- monoclinic NH4Y(C2O4)(SO4)·H2O (space group P2_1/c, no. 14): r2SCAN+rVV10 ΔE_f -1.52 eV/atom
- orthorhombic B6LiSi (space group Cmce, no. 64): r2SCAN dE_g/dP -13.0 meV/GPa, computed band gap volume deformation potential 2.18 eV, computed logarithmic volume derivative of the minimum direct bandgap 1.09 eV, bulk modulus under hydrostatic loading 168 GPa
- Sc2Rh4InAl (space group P4/mmm): r2SCAN single-crystal elastic constant C11 288 GPa, single-crystal elastic constant C12 107 GPa, single-crystal elastic constant C13 121 GPa, single-crystal elastic constant C33 274 GPa, single-crystal elastic constant C44 91.9 GPa, single-crystal elastic constant C66 88.9 GPa
- monoclinic La3Mg7Zn4 (space group C2/m, no. 12): r2SCAN (remark: metallic, and in good metals electrons carry most of the heat) B/G ratio 2.20, longitudinal acoustic velocity 4.20 km s⁻¹, transverse sound velocity 2.23 km s⁻¹, average elastic wave velocity v_m 2.50 km s⁻¹, Debye temp. 259 K, minimal lattice thermal conductivity (k_min) 0.58 W/m·K
- tetragonal InPt9Zn2 (space group P4/mmm, no. 123): r2SCAN imaginary part of the interband dielectric function at 3 eV 14, imaginary part of the interband dielectric function at 5 eV 5.1
- monoclinic In2Sn3Sr (space group C2/c, no. 15): r2SCAN bare plasma frequency ω_pl 4.54 eV, rms electron group velocity at E_F 6.67 ×10⁵ m/s, ρλ 17.1 ×10⁻¹⁶ Ω m², ħω_p,min 3.85 eV, maximum plasma energy ħω_p 4.88 eV, best-axis ρλ 14.4 ×10⁻¹⁶ Ω m²
- RuPd2Al3 (space group P4/mmm): r2SCAN magnitude of the Pd quadrupole coupling constant 48.7 MHz, highest NQR transition frequency for Pd 14.6 MHz
- monoclinic Co3Ni4Rh2 (space group C2/m, no. 12): r2SCAN magnetic moment at the Rh site 0.91 Bohr magnetons